First-principles data

formula, symmetry, system, functional, remark, result
diamond cubic Si, -, "complex of a B substitutional and a N substitutional (B_Si–N_Si), charge -1, spin 1/2, about C3v symmetry, nucleus: Si with 1 B at 2.01 Å and 3 Si at 2.36 to 2.38 Å, 2.01 Å from the atom with the most spin, mean of 3 alike", r²SCAN on HSE06 geometries, sensitive to the k-mesh, Voronoi atomic spin population ρ 0.010 electrons
4H-SiC, P63mc, "interstitial Ti, 4H polytype, charge 0, spin 1, about Cs symmetry, nucleus: C with 4 Si at 1.80 to 1.97 Å and 1 Ti at 2.14 Å, 2.14 Å from the atom with the most spin, mean of 2 alike", r²SCAN on HSE06 geometries, the ground state is unsure, Voronoi atomic spin population ρ 0.083 electrons
monoclinic HfO₂, P2₁/c, "Mo interstitial defect (Moᵢ), charge +1, spin 1/2, about C1 symmetry, nucleus: Hf with 7 O at 2.10 to 2.26 Å, 2.85 Å from the atom with the most spin", PBEsol on HSE06 geometries, -, Voronoi atomic spin population ρ 0.010 electrons
wurtzite GaN, P6₃mc, "complex of a F interstitial defect and a F interstitial defect (Fᵢ–Fᵢ), charge -1, spin 1/2, about Cs symmetry, nucleus: F with 1 Ga at 1.92 Å, part of the defect, 2.28 Å from the atom with the most spin, mean of 2 alike", PBEsol on HSE06 geometries, -, Voronoi atomic spin population ρ 0.044 electrons
alpha-quartz SiO₂, -, "complex of Sn incorporated on the Si sublattice and a H interstitial defect (Sn_Si–Hᵢ), charge 0, spin 1/2, about C1 symmetry, nucleus: Si with 4 O at 1.59 to 1.62 Å, 3.3 Å from the atom with the most spin", r²SCAN on HSE06 geometries, -, Voronoi atomic spin population ρ 0.005 electrons
β-Si₃N₄, -, "complex of Ti incorporated on the Si sublattice and the N vacancy (Ti_Si–V_N), charge -2, spin 1/2, on the N site with 3 Si at a mean 1.74 Å, about Cs symmetry, nucleus: Ti with 3 N at 2.00 to 2.02 Å, part of the defect and with the most spin", HSE06 hybrid DFT, -, Voronoi atomic spin population ρ 0.830 electrons; s-orbital spin population in the atom's PAW sphere 0.007 electrons; integrated p spin density inside the atomic PAW sphere 0.012 electrons; integrated d spin density inside the atomic PAW sphere 0.723 electrons